| formula | symmetry | system | theory | remark | result |
|---|---|---|---|---|---|
| Hf7TiO16 | P1, no. 1 | niobium incorporated on the hafnium sublattice (NbHf), at (0.48, 0.48, 0.5), Wyckoff 1a | r2SCAN with HSE06 band edges | further charges may be stable | (+/0) CTL above the VBM 3.96 eV; (+/0) CTL below the CBM 0.79 eV |
| BaAg2GeSe2S2 | C2 | - | r2SCAN+rVV10 | - | rms atomic displacement of silver per Cartesian direction at 298 K 0.171 Å; rms atomic displacement of barium per Cartesian direction at 298 K 0.116 Å; rms atomic displacement of germanium per Cartesian direction at 298 K 0.101 Å; rms atomic displacement of selenium per Cartesian direction at 298 K 0.115 Å; rms atomic displacement of sulfur per Cartesian direction at 298 K 0.116 Å |
| AlN–Al0.625In0.375N heterointerface, pseudomorphic on GaN(0001) | - | - | HSE06 with spin–orbit coupling | this method failed a lab check: barrier for holes | valence-band edge of AlN above that of Al0.625In0.375N -0.385 eV |
| Mn2Ni3Pt2 | C2/m, no. 12 | - | r2SCAN | - | EFG Vzz (Pt) 3.49 ×10²¹ V/m²; EFG asymmetry (Pt) 0.47 |
| RbVO2(IO3)2 | P-1, no. 2 | - | r2SCAN | - | I rms displacement from equilibrium along a, ⟨u_a²⟩^(1/2), at 298 K 0.104 Å; I rms displacement from equilibrium along b, ⟨u_b²⟩^(1/2), at 298 K 0.114 Å; rms displacement of I along c at 298 K 0.116 Å; O rms displacement from equilibrium along a, ⟨u_a²⟩^(1/2), at 298 K 0.129 Å; O rms displacement from equilibrium along b, ⟨u_b²⟩^(1/2), at 298 K 0.146 Å; rms displacement of O along c at 298 K 0.149 Å |
| SrPtGeSi | Cmcm, no. 63 | - | r2SCAN | - | EFG asymmetry (Ge) 0.36 |
| Ba2AuSi3 | Fddd, no. 70 | 197Au Mössbauer spectrum | r2SCAN | - | quadrupolar splitting for Au 5.19 mm/s; EFG Vzz (Au) 49.0 ×10²¹ V/m²; EFG asymmetry (Au) 0.03 |
| Ca3HfZr2N6 | C2/m, no. 12 | hafnium on the zirconium site (HfZr), in the growth regime where the defect forms most readily | r2SCAN with HSE06 band edges | - | defect formation energy with EF halfway between the VBM and CBM 0.00 eV |
| K2GeF6 | P-3m1 | interstitial F, in the growth that favours it most | r2SCAN with HSE06 band edges | - | formation energy at the VBM for charge state +1 0.65 eV |
| GeNb2O6 | Cc, no. 9 | - | r2SCAN with spin–orbit coupling | - | intrinsic carrier density at 900 K 2.1e+15 cm⁻³ |
| Hf3O3N2 | Cmcm, no. 63 | chlorine incorporated on the oxygen sublattice (ClO), 8f (0, 0.04, 0.12), growth conditions giving the lowest defect formation energy | r2SCAN with HSE06 band edges | - | defect formation energy with EF halfway between the VBM and CBM 1.31 eV |
| P-43m Cu3NbSe4(110) on P-4m2 Ga2AsP(100) [zincblende (110)] | - | - | r2SCAN+rVV10 | - | work of separation 0.75 J/m²; interface dipole Δ 1.46 eV |
| Cs4Au6Se5 | P31m, no. 157 | - | r2SCAN+rVV10 | - | EFG Vzz (Au) -48.2 ×10²¹ V/m²; EFG asymmetry (Au) 0.12; Au NQCC (absolute value) 638 MHz; maximum gold nuclear quadrupole resonance (NQR) frequency 320 MHz |
| Sr3CuIrO6 | C2/c, no. 15 | 193Ir Mössbauer spectrum | r2SCAN | - | quadrupolar splitting for Ir -4.68 mm/s; EFG Vzz (Ir) -28.9 ×10²¹ V/m²; EFG asymmetry (Ir) 0.55 |
| C9H9Br2CuN2 | C2/m, no. 12 | - | r2SCAN+rVV10 shifted to the HSE06 gap | - | direct absorption coefficient at 589 nm 9.4 per μm |
| Sc3Co | Cmcm, no. 63 | - | r2SCAN | - | mean Bader basin volume V_Bader of Co 31.2 Å3 |
| Ba2TaO3N | Cmcm, no. 63 | - | r2SCAN shifted to the HSE06 gap | - | direct absorption coefficient at 589 nm 4.4 per μm |
| Hf2FeIr | P4/mmm, no. 123 | - | r2SCAN with spin–orbit coupling | - | orbital moment of Hf for c-axis magnetisation -0.019 Bohr magnetons; orbital moment of Ir for c-axis magnetisation 0.033 Bohr magnetons; orbital magnetic moment of hafnium with spins along [110] -0.026 Bohr magnetons |
| Sc2Mn3Co | Cmcm | - | r2SCAN with spin–orbit coupling | - | orbital contribution to the Sc magnetic moment with spins oriented along the a axis -0.002 Bohr magnetons; Sc orbital moment for magnetization along the b axis -0.003 Bohr magnetons |
| Ti3IrPtIn3 | P-6, no. 174 | - | r2SCAN | - | EFG Vzz (Ir) 12.5 ×10²¹ V/m²; EFG asymmetry (Ir) 0.58 |
| HfTiZnIn | P4mm, no. 99 | - | r2SCAN | - | energy above the convex hull 43 meV per atom |
| Zr2RuAu | P4/mmm, no. 123 | - | r2SCAN | - | Ru NQCC (absolute value) 12.5 MHz; maximum ruthenium nuclear quadrupole resonance (NQR) frequency 3.75 MHz; EFG Vzz (Au) -2.05 ×10²¹ V/m²; EFG asymmetry (Au) 0.00; Au NQCC (absolute value) 27.2 MHz; maximum gold nuclear quadrupole resonance (NQR) frequency 13.6 MHz |
| Al4SnO7 | Pmn2_1, no. 31 | vanadium incorporated on the aluminum sublattice, Wyckoff site 4b, x = 0.24, y = 0.67, z = 0.01 | r2SCAN with HSE06 band edges | - | (2+/+) CTL above the VBM 1.08 eV; (2+/+) CTL below the CBM 3.59 eV; (+/0) CTL above the VBM 1.95 eV; (+/0) CTL below the CBM 2.72 eV; (0/-) CTL above the VBM 4.33 eV; (0/-) CTL below the CBM 0.34 eV |
| Ti3Ir2Ge3 | P-62m, no. 189 | 193Ir Mössbauer spectrum | r2SCAN | - | quadrupolar splitting for Ir 1.50 mm/s; EFG Vzz (Ir) 9.68 ×10²¹ V/m²; EFG asymmetry (Ir) 0.09 |
| Na3VO4·3H2O | R3, no. 146 | - | r2SCAN | - | rms displacement of Na along c at 298 K 0.119 Å; u_rms of Na perpendicular to c at 298 K 0.124 Å; rms displacement of V along c at 298 K 0.083 Å; u_rms of V perpendicular to c at 298 K 0.085 Å; rms displacement of O along c at 298 K 0.108 Å; u_rms of O perpendicular to c at 298 K 0.114 Å |
| Sr8N4F3 | C2/m, no. 12 | - | r2SCAN | - | formation energy per atom -1.7 eV/atom |
| VMn2Pd9 | P4/mmm, no. 123 | - | r2SCAN with spin–orbit coupling | - | orbital moment of V for c-axis magnetisation 0.014 Bohr magnetons; orbital moment of Mn for c-axis magnetisation 0.013 Bohr magnetons; orbital contribution to the V magnetic moment with spins oriented along the a axis 0.005 Bohr magnetons; orbital contribution to the Mn magnetic moment with spins oriented along the a axis 0.013 Bohr magnetons |
| CaAl4Si2O10(OH)2 | Cc, no. 9 | hole-type charge carriers | r2SCAN with spin–orbit coupling | The holes are so heavy that they may hop rather than move in bands, which the calculation assumes | Seebeck coefficient S at T = 900 K and doping concentration 1e+18 cm⁻³ 837 μV/K; Seebeck coefficient S at T = 900 K and doping concentration 1e+19 cm⁻³ 638 μV/K; Seebeck coefficient S at T = 900 K and doping concentration 1e+20 cm⁻³ 440 μV/K; Seebeck coefficient S at T = 900 K and doping concentration 1e+21 cm⁻³ 239 μV/K |
| melt-quenched amorphous FeZrB (atomic ratio Fe:Zr:B = 78:7:15) | - | - | r2SCAN | a learned potential made the glass; the density missed its lab check | mean coordination by solid-angle shells 12.230; mean bond length by solid-angle shells 2.549 Å |
| lutetium metaphosphate | Cc, no. 9 | at 300 kelvin | r2SCAN | - | 50% thermal conductivity accumulation frequency at 100 nm grain size 46 cm^-1; 90% thermal conductivity accumulation frequency at 100 nm grain size 427 cm^-1 |
| bismoclite (bismuth oxychloride) | - | tin incorporated on the bismuth sublattice (SnBi) | r2SCAN+rVV10 with HSE06 band edges | further charges may be stable | (+/-) CTL above the VBM 2.03 eV; (+/-) CTL below the CBM 1.55 eV |
| melt-quenched amorphous CoScBP (atomic ratio Co:Sc:B:P = 61:6:23:10) | - | - | r2SCAN | a learned potential made the glass; the density missed its lab check | mean coordination by solid-angle shells 11.515; mean bond length by solid-angle shells 2.408 Å |